DFT results

TiSi-terminated Ti5Si3(0001) covered by Mo(110) / r2SCAN+rVV10 / W_sep: 4.57 J/m² / interfacial work of adhesion (bounded above by 2γ of the metal): 4.57 J/m² / contact angle: 69 ° / equilibrium interface separation d_eq: 1.95 Å
junction between AlN and In0.0625Al0.6875Ga0.25N, coherently strained to (0001)-oriented AlN / HSE06 + spin-orbit coupling (remark: this method failed a lab check: barrier for holes) / valence-band edge of AlN above that of In0.0625Al0.6875Ga0.25N: -0.476 eV
junction between In0.0625Al0.6875Ga0.25N and AlxGa1−xN (x = 0.3125), coherently strained to (0001)-oriented GaN / HSE06 + spin-orbit coupling (remark: this method failed a lab check: barrier for holes) / valence-band edge of In0.0625Al0.6875Ga0.25N above that of Al0.3125Ga0.6875N: -0.162 eV
HfRu(110) on a rhombohedral MoS2(0001) substrate / r2SCAN+rVV10 (remark: this method failed a lab check: work of separation) / W_sep: 1.57 J/m²